DFT results

Within rev-vdW-DF2, Ru(EtCp)2 adsorbed on Al-terminated RuAl(100) precovered with 1.9 (EtCp) per nm² (simulation cell of 1.61 nm² in the surface plane) (remark: the layer has a lower arrangement that the search missed) is found to have an adsorbate net charge from Bader charge analysis of -0.06 e, a ΔΦ (after minus before adsorption) of -0.20 eV and a wavenumber of the stiffest harmonic adsorbate mode of 3147 cm^-1.

Within rev-vdW-DF2, Co(acac)2 adsorbed on Co/Si-terminated CoSi(100) precovered with 20.5 Co per nm² (1.56 nm² cell, acac: acetylacetonate) is found to have an adsorbate net charge from Bader charge analysis of -1.17 e, a ΔΦ (after minus before adsorption) of -0.89 eV and a wavenumber of the stiffest harmonic adsorbate mode of 3042 cm^-1.